Calculated properties

BaCdZn2F8 (space group P-1); HSE; theoretical band gap: 6.1 eV
CaNb2N4 (calcium niobium nitride) (space group Cmcm); HSE; theoretical band gap: 1.0 eV